Computed values

Within ωB97M-V//ωB97X-D3(BJ), the gas-phase dissociative ionization e⁻ + BCl(NMe2)2 → B(NMe2)2⁺ + Cl + 2 e⁻ (remark: not checked against measurements) is found to have a reaction threshold energy from thermochemistry at 0 K of 10.13 eV.